First-principles data

According to r2SCAN, EuMn2GeN in Cmcm has a mean net atomic charge of Eu from Bader analysis of 1.49 e, a mean net atomic charge of Mn from Bader analysis of 0.66 e, a mean net atomic charge of Ge from Bader analysis of -1.18 e and a mean net atomic charge of N from Bader analysis of -1.63 e. According to r2SCAN, ZnCuNiHf in F-43m has a density of states at the Fermi energy including spin-orbit interaction of 0.61 per eV per atom and a binding energy per atom relative to free atoms (SOC included) of 4.28 eV atom⁻¹. According to r2SCAN, Ni2BaGe in R-3m has a mean atomic volume of 20.5 Å^3/atom. At the r2SCAN level, Sc6SbAs5 in C2/m shows an electronic density of states at the Fermi level N(E_F) of 0.12 per eV per atom. According to r2SCAN, DyB2C2 in P4/mbm has a Re(ε) at 633 nm of 0.05 and an ε″(633 nm) of 6.4. According to r2SCAN, PuCuSrO5 in C2/c has a NN Cu–O separation of 1.90 Å, a NN Pu–O separation of 1.93 Å and a NN Sr–O separation of 2.45 Å. At the r2SCAN+rVV10 level, InK5Br6 in C2/m shows an electric field gradient V_zz at In of -0.034 ×10²¹ V/m², a (V_xx − V_yy)/V_zz at the In site of 0.54, a modulus of the indium nuclear quadrupole coupling e²Qq/h of 0.639 MHz and a highest ν_NQR(In) of 0.104 MHz. At the r2SCAN level, In2LaBa in P4/mmm shows a L* value of 84, a CIELAB a* of -3, a colour coordinate b* of 7 and a colour coordinate C* (CIELAB) of 7. At the r2SCAN level, Rb3ScAs2O8 in P-3m1 shows a calculated direct gap E_g^dir of 4.76 eV. According to r2SCAN, Pd3EuS4 in Pm-3n has an interband contribution to ε_2 at 3 eV of 9.8 and an interband contribution to ε_2 at 5 eV of 5.3. According to r2SCAN, RbNaAl2Si2 in P4mm has a modulus of the sodium nuclear quadrupole coupling e²Qq/h of 3.31 MHz, a highest ν_NQR(Na) of 1.65 MHz, an electric field gradient V_zz at Al of 0.69 ×10²¹ V/m², a (V_xx − V_yy)/V_zz at the Al site of 0.05, a modulus of the aluminum nuclear quadrupole coupling e²Qq/h of 2.44 MHz and a highest ν_NQR(Al) of 0.731 MHz. At the r2SCAN level, MoFe2GaN in P4/mmm shows a C_abs/V of a small sphere in water (400–700 nm) of 13 μm²/μm³ and a C_abs/V of a small sphere in water (700–1350 nm) of 4.1 μm²/μm³. According to r2SCAN, Ni5RhSe8 in F-43m has an elastic constant C11 of 142 GPa, an elastic constant C12 of 74.7 GPa and an elastic constant C44 of 35.9 GPa. At the HSE06 level, FeCaBaN2 in C2/m shows a calculated band gap of 1.70 eV. At the HSE06 level, Pu2LiCs3Se6 in C2/m shows a calculated direct gap E_g^dir of 1.28 eV. According to r2SCAN, C17H21NO in P-1 has a r²SCAN bandgap excluding SOC of 3.44 eV. According to r2SCAN, FeCu6GeSe8 in F-43m has a volume scaling exponent of the magnetic moment of 1.09 and a modulus of hydrostatic compression of 71.6 GPa. According to r2SCAN, Ga5CuMo2 in Cmmm has a Mo 4d electron count per atom (filled states) of 5.6, an occupied Mo 4d band centre relative to E_F of -2.34 eV, a Cu 3d electron count per atom (filled states) of 9.7, an occupied Cu 3d band centre relative to E_F of -2.93 eV, a Ga 4s electron count per atom (filled states) of 1.0 and an occupied Ga 4s band centre relative to E_F of -7.20 eV. At the r2SCAN level, HfZr3Al8 in R3m shows an interband contribution to ε_2 at 0.5 eV of 65, an interband contribution to ε_2 at 0.75 eV of 46, an interband contribution to ε_2 at 1 eV of 33, an interband contribution to ε_2 at 1.25 eV of 30, an interband contribution to ε_2 at 1.5 eV of 31 and an interband contribution to ε_2 at 2 eV of 29. At the r2SCAN level, SnAgGeO5 in C2/c shows a mean Bader basin volume V_Bader of Ag of 16.2 Å3, a mean Bader basin volume V_Bader of Sn of 9.6 Å3, a mean Bader basin volume V_Bader of Ge of 7.7 Å3 and a mean Bader basin volume V_Bader of O of 13.4 Å3. According to r2SCAN, IrFeAs4 in P2/m has an electric field gradient V_zz at Fe of 6.97 ×10²¹ V/m² and a (V_xx − V_yy)/V_zz at the Fe site of 0.75. According to r2SCAN, RhPtSrO6 in P312 has an elastic constant C11 of 201 GPa, an elastic constant C12 of 111 GPa, an elastic constant C13 of 69.0 GPa, an elastic constant C33 of 104 GPa, an elastic constant C44 of 42.0 GPa and an elastic constant C15 of 12.7 GPa. At the r2SCAN level, TlAgPd2 in P4/mmm shows a NN Pd–Ag separation of 2.86 Å and a NN Pd–Tl separation of 2.86 Å. According to r2SCAN, GaY6P2Se3 in C2/m has a mean net atomic charge of Y from Bader analysis of 1.76 e, a mean net atomic charge of Ga from Bader analysis of -2.04 e, a mean net atomic charge of P from Bader analysis of -2.01 e and a mean net atomic charge of Se from Bader analysis of -1.51 e.